* CaTlInBr3Cl in Cm: LDA (remark: doubtful: it includes the strain energy of another functional's geometry) formation energy -1.5 eV/atom
* wolframite-type MgWO4 in P2/c: TM formation energy -2.5 eV/atom [experiment: formation enthalpy = -1517 kJ/mol (298 K)]
* Rh3P2 in P-4m2: PBEsol formation energy -0.7 eV/atom
* SnGe3Si6 in R3m: MACE-MPA-0 (machine-learned potential) formation energy 0.1 eV/atom
* CuGaSn in Fmmm: BEEF-vdW formation energy 0.0 eV/atom
* NbWSbP in Imm2: HSE06 formation energy -0.3 eV/atom
* Au2CdSnS3Te in Cm: PET-MAD-S 1.6 (machine-learned potential) formation energy -0.3 eV/atom
* SrCa2Cd in P4mm: BLYP formation energy -0.2 eV/atom
* In2Ga2BNP4 in Cm: BLYP (remark: doubtful: it includes the strain energy of another functional's geometry) formation energy -0.1 eV/atom
* ScBiO4 in Cmmm: r2SCAN formation energy -2.2 eV/atom
* In3AlAs3Sb in R3m: MACE-MPA-0 (machine-learned potential) formation energy -0.2 eV/atom
* InGa2As2Sb in Cm: r2SCAN+rVV10+SOC formation energy -0.3 eV/atom